Crystal & Case & Theory & Remark & Result \\
\hline
hydrogen-covered Si(001)-(2×1) surface, apart from the reaction site, with one phosphorus atom directly underneath that site & reaction Cl* + H* → HCl(g) (recombinative desorption) at the two atoms of one dimer (Si-Cl and Si-H), 2.36 nm² cell & transition-state theory on HSE06-D3(BJ)//r²SCAN+rVV10 & r2SCAN+rVV10 missed its lab check on barriers; its electronic state is in doubt & log10 k (k in s⁻¹) at 400 °C -1.7; log10 k (k in s⁻¹) at 600 °C 1.9; log10 k (k in s⁻¹) at 800 °C 4.1; log10 k (k in s⁻¹) at 1000 °C 5.7 \\
otherwise H-covered Si(110) & reaction Ge2H6(g) → GeH3* + GeH3* (dissociative adsorption) at two bonded surface atoms (bare Si and bare Si), 1.25 nm² cell & transition-state theory on HSE06-D3(BJ)//r²SCAN+rVV10 with a CCSD(T) cluster correction & r2SCAN+rVV10 missed its lab check on barriers & log10[k(800 °C)/s⁻¹], starting from the adsorbed state 10.1; log10[k(1000 °C)/s⁻¹], starting from the adsorbed state 10.5 \\
α-cristobalite SiO2(101) with 4.9 single silanols per nm² & reaction O-H* + MoCl5 → O-MoCl4* + HCl (first ligand exchange), 1.63 nm² cell & transition-state theory on HSE06-D3(BJ)//r²SCAN+rVV10 with a CCSD(T) cluster correction & r2SCAN+rVV10 missed its lab check on barriers & log10[k(400 °C)/s⁻¹], starting from the adsorbed state 8.0 \\
(2×1) phase of H-covered Ge(001) & reaction H* + H* → H2(g) (recombinative desorption) at the two atoms of one dimer (Ge-H and Ge-H), 2.56 nm² cell & transition-state theory on HSE06-D3(BJ)//r²SCAN+rVV10 & r2SCAN+rVV10 missed its lab check on barriers & log10 k (k in s⁻¹) at 300 °C -4.8; log10 k (k in s⁻¹) at 400 °C -2.0; log10 k (k in s⁻¹) at 500 °C 0.0 \\
hydroxylated monoclinic ZrO2(-111), with 2.3 terminal OH, 2.3 bridging OH and 2.3 H2O per nm² & reaction O-H* + GaMe3 → O-GaMe2* + CH4 (first ligand exchange), 1.33 nm² cell & transition-state theory on rev-vdW-DF2//r²SCAN+rVV10 & r2SCAN+rVV10 missed its lab check on barriers; other bonds change too & log10[k(100 °C)/s⁻¹], starting from the adsorbed state 5.3; log10[k(200 °C)/s⁻¹], starting from the adsorbed state 6.9; log10[k(300 °C)/s⁻¹], starting from the adsorbed state 8.0; log10[k(400 °C)/s⁻¹], starting from the adsorbed state 8.7 \\
β-Si$_{3}$N$_{4}$(0001) slab with 6.0 NH$_{2}$ and 6.0 NH surface sites per nm² & reaction N-SiH2Cl* + NH2 → N-SiHCl* + NH3 (hydrogen abstraction by a radical; following N-H* + SiH2Cl2 → N-SiH2Cl* + HCl; the grafted Si is bonded to one NH of the surface), 1.50 nm² cell & transition-state theory on r²SCAN+rVV10 & not checked against measurements & base-10 log of the elementary-step rate constant, in s⁻¹, from the adsorbed initial state at 300 °C 11.4; base-10 log of the elementary-step rate constant, in s⁻¹, from the adsorbed initial state at 400 °C 11.4 \\
otherwise clean Si$_{0.5}$Ge$_{0.5}$(001)-2×1 with its in-plane lattice constant fixed to that of Si (strain −2.0%) & reaction Si2H5* → SiH(SiH3)* + H* (decomposition of an adsorbed fragment; the group's H moves to a surface Si atom that is three or more bonds from its site, and its Si atom bonds to a surface Si atom that is bonded to its site) at the two atoms of one dimer (Si-Si2H5 and Si-H), 2.36 nm² cell & transition-state theory on rev-vdW-DF2//r²SCAN+rVV10 & r2SCAN+rVV10 missed its lab check on barriers; a lower path may exist; a spin crossing wasn't calculated; a structure isn't fully relaxed; one random arrangement of the alloy & log10 k (k in s⁻¹) at 400 °C 4.7; log10 k (k in s⁻¹) at 600 °C 6.6; log10 k (k in s⁻¹) at 800 °C 7.7; log10 k (k in s⁻¹) at 1000 °C 8.5 \\
clean Y$_{2}$O$_{3}$(111) surface of the bixbyite phase & ligand transfer O* + Hacac → O-H* + acac*, which hands acac to a top Y atom (originally bonded to 5 O), 1.94 nm² cell & transition-state theory on HSE06-D3(BJ)//r²SCAN+rVV10 & not checked against measurements; a lower path may exist & log10 of the kinetic constant in s⁻¹ for the adsorbed molecule passing over the barrier at 150 °C 11.7; log10 of the kinetic constant in s⁻¹ for the adsorbed molecule passing over the barrier at 250 °C 11.9; log10 of the kinetic constant in s⁻¹ for the adsorbed molecule passing over the barrier at 350 °C 12.1 \\
hydroxylated monoclinic HfO$_{2}$($\bar{1}$11) surface with terminal and bridging OH densities of 2.3 and 2.3 nm⁻², respectively & reaction O-H* + O-Hf(OMe)3* → (O)2Hf(OMe)2* + MeOH (later ligand exchange; following O-H* + Hf(OMe)4 → O-Hf(OMe)3* + MeOH; the grafted Hf is bonded to two O of the surface), 1.31 nm² cell & transition-state theory on RPBE//r²SCAN+rVV10 & r2SCAN+rVV10 missed its lab check on barriers; the products lie above the transition state & log10 k (k in s⁻¹) at 100 °C -14.9; log10 k (k in s⁻¹) at 200 °C -9.3; log10 k (k in s⁻¹) at 300 °C -5.6; log10 k (k in s⁻¹) at 400 °C -3.0 \\
AlN(10$\bar{1}$0) with full NH$_{2}$ coverage of the surface Al sites and full H coverage of the surface N sites (one per site) & reaction N-H* + AlBr3 → N-AlBr2* + HBr (first ligand exchange), 0.93 nm² cell & transition-state theory on r²SCAN+rVV10 & this method missed its lab check on barriers; the products lie above the transition state & log10[k(100 °C)/s⁻¹], starting from the adsorbed state 5.1; log10[k(200 °C)/s⁻¹], starting from the adsorbed state 6.5; log10[k(300 °C)/s⁻¹], starting from the adsorbed state 7.4; log10[k(400 °C)/s⁻¹], starting from the adsorbed state 8.1 \\
Ru(0001)-(2×2)-O surface (0.25 ML, hcp sites) & reaction RuCp2 → C10H9Ru* + H* (dissociative adsorption), 1.01 nm² cell & transition-state theory on rev-vdW-DF2//r²SCAN+rVV10 & r2SCAN+rVV10 missed its lab check on barriers & log10[k(100 °C)/s⁻¹], starting from the adsorbed state 10.4; log10[k(200 °C)/s⁻¹], starting from the adsorbed state 11.1; log10[k(300 °C)/s⁻¹], starting from the adsorbed state 11.5; log10[k(400 °C)/s⁻¹], starting from the adsorbed state 11.8 \\
clean AlN(11-20) & reaction Zn (adatom) + Al (top layer) → Zn (top layer) + Al (adatom) (an adatom's exchange into the top layer), 1.07 nm² cell & transition-state theory on HSE06-D3(BJ)//r²SCAN+rVV10 & not checked against measurements & log10 k (k in s⁻¹) at 1100 °C 2.4; log10 k (k in s⁻¹) at 1350 °C 4.0; log10 k (k in s⁻¹) at 1600 °C 5.2 \\
Nb(110) with 0.8 Cl/nm² on the terrace & etch step *NbCl + *Cl → NbCl2(g) (the Nb is an adatom, and takes Cl from the terrace), 1.23 nm² cell & transition-state theory on rev-vdW-DF2//r²SCAN+rVV10 & not checked against measurements; its electronic state is in doubt; the products lie above the transition state & log10 k for crossing the barrier at 25 °C (k in s⁻¹) 5.4; log10 k for crossing the barrier at 250 °C (k in s⁻¹) 8.6; log10 k for crossing the barrier at 600 °C (k in s⁻¹) 10.3 \\
clean AlN (11$\bar{2}$0) & reaction Ga (adatom) + Al (top layer) → Ga (top layer) + Al (adatom) (an adatom's exchange into the top layer), 1.07 nm² cell & transition-state theory on rev-vdW-DF2//r²SCAN+rVV10 & not checked against measurements & log10 k (k in s⁻¹) at 1100 °C 2.9; log10 k (k in s⁻¹) at 1350 °C 4.4; log10 k (k in s⁻¹) at 1600 °C 5.5 \\
hydroxyl-covered α-Al$_{2}$O$_{3}$(0001) surface bearing 15.3 bridging OH groups nm⁻² & reaction O-H* + HfI4 → O-HfI3* + HI (first ligand exchange), 1.37 nm² cell & transition-state theory on r²SCAN+rVV10 & this method missed its lab check on barriers; a lower path may exist; a more strongly bound state lies off this path & log10[k(100 °C)/s⁻¹], starting from the adsorbed state 0.6; log10[k(200 °C)/s⁻¹], starting from the adsorbed state 3.3; log10[k(300 °C)/s⁻¹], starting from the adsorbed state 5.1; log10[k(400 °C)/s⁻¹], starting from the adsorbed state 6.4 \\
otherwise H-terminated 4H-SiC(000$\bar{1}$) with bilayer steps & reaction BH3(g) → BH2* + H* (dissociative adsorption; BH2 goes to the C atom and H to the Si atom) at an atom of a step's edge and a top atom bonded to it (bare Si and bare C), 2.62 nm² cell & transition-state theory on HSE06-D3(BJ)//r²SCAN+rVV10 & r2SCAN+rVV10 missed its lab check on barriers & log10[k(1100 °C)/s⁻¹], starting from the adsorbed state 12.3; log10[k(1350 °C)/s⁻¹], starting from the adsorbed state 12.3; log10[k(1600 °C)/s⁻¹], starting from the adsorbed state 12.4 \\
otherwise H-terminated Si(001)-(2×1) & reaction Cl* + H* → HCl(g) (recombinative desorption) at neighbouring atoms of two dimers in one row (Si-Cl and Sn-H), 2.36 nm² cell & transition-state theory on HSE06-D3(BJ)//r²SCAN+rVV10 with a CCSD(T) cluster correction & r2SCAN+rVV10 missed its lab check on barriers; the products lie above the transition state; the saddle may be that of another motion & log10 k (k in s⁻¹) at 400 °C -3.0; log10 k (k in s⁻¹) at 600 °C 1.1; log10 k (k in s⁻¹) at 800 °C 3.6; log10 k (k in s⁻¹) at 1000 °C 5.3 \\
hydroxylated rutile SnO2(110), with 4.7 terminal OH and 4.7 bridging OH per nm² & reaction OH* + MeSO3H → O3SMe* + H2O (surface group's replacement), 1.29 nm² cell & transition-state theory on rev-vdW-DF2//r²SCAN+rVV10 & not checked against measurements; sensitive to the slab's thickness & log10[k(300 °C)/s⁻¹], starting from an intermediate 7.2; log10[k(400 °C)/s⁻¹], starting from an intermediate 8.0 \\
bare Co(0001) & reaction Cl* + SiMe3* → SiMe3Cl (ligand's removal by a reducing agent's fragment; following SiMe3Cl → SiMe3* + Cl*; the grafted Si is bonded to three Co of the surface), 0.84 nm² cell & transition-state theory on RPBE//r²SCAN+rVV10 & not checked against measurements; the products lie above the transition state & log10 k (k in s⁻¹) at 100 °C -3.8; log10 k (k in s⁻¹) at 200 °C -0.3; log10 k (k in s⁻¹) at 300 °C 1.9; log10 k (k in s⁻¹) at 400 °C 3.5 \\
bare Al(111) & reaction MoF6 → MoF5* + F* (dissociative adsorption), 1.10 nm² cell & transition-state theory on rev-vdW-DF2//r²SCAN+rVV10 & r2SCAN+rVV10 missed its lab check on barriers; a barrierless path may exist & log10[k(100 °C)/s⁻¹], starting from the adsorbed state 9.5; log10[k(200 °C)/s⁻¹], starting from the adsorbed state 10.2; log10[k(300 °C)/s⁻¹], starting from the adsorbed state 10.7; log10[k(400 °C)/s⁻¹], starting from the adsorbed state 11.1 \\
fluorinated anatase TiO2(101), with 10.3 F per nm² & ligand transfer F* + Si(CH3)4 → CH3* + SiF(CH3)3, which hands CH3 to a top Ti atom (originally bonded to 4 O and 2 F), 1.16 nm² cell & transition-state theory on r²SCAN+rVV10 & this method missed its lab check on barriers & log10 of the kinetic constant in s⁻¹ for the adsorbed molecule passing over the barrier at 150 °C -11.8; log10 of the kinetic constant in s⁻¹ for the adsorbed molecule passing over the barrier at 250 °C -7.3; log10 of the kinetic constant in s⁻¹ for the adsorbed molecule passing over the barrier at 350 °C -4.2 \\
hydroxylated wurtzite ZnO(0001), with 5.6 bridging OH per nm² & reaction O-H* + SiH3(NiPr2) → O-SiH3* + HNiPr2 (first ligand exchange), 1.08 nm² cell & transition-state theory on rev-vdW-DF2//r²SCAN+rVV10 & r2SCAN+rVV10 missed its lab check on barriers; a barrierless path may exist; other bonds change too; the polar slab has an unscreened field; the products lie above the transition state & log10[k(100 °C)/s⁻¹], starting from the adsorbed state 11.3; log10[k(200 °C)/s⁻¹], starting from the adsorbed state 11.6; log10[k(300 °C)/s⁻¹], starting from the adsorbed state 11.8; log10[k(400 °C)/s⁻¹], starting from the adsorbed state 12.0 \\
β-Ga$_{2}$O$_{3}$(010), hydroxylated, terminal OH 5.8 nm⁻², bridging OH 5.8 nm⁻² & reaction O-H* + InEt3 → O-InEt2* + C2H6 (first ligand exchange), 1.37 nm² cell & transition-state theory on rev-vdW-DF2//r²SCAN+rVV10 & r2SCAN+rVV10 missed its lab check on barriers & log10[k(100 °C)/s⁻¹], starting from the adsorbed state 6.4; log10[k(200 °C)/s⁻¹], starting from the adsorbed state 7.6; log10[k(300 °C)/s⁻¹], starting from the adsorbed state 8.4; log10[k(400 °C)/s⁻¹], starting from the adsorbed state 8.9 \\
clean Si(001)-2×1, strained by −1.5% in its plane & reaction N (adatom) + Si (top layer) → N (top layer) + Si (adatom) (an adatom's exchange into the top layer), 2.29 nm² cell & transition-state theory on r²SCAN+rVV10 & not checked against measurements & log10 k (k in s⁻¹) at 400 °C 5.6; log10 k (k in s⁻¹) at 600 °C 7.3; log10 k (k in s⁻¹) at 800 °C 8.4; log10 k (k in s⁻¹) at 1000 °C 9.1 \\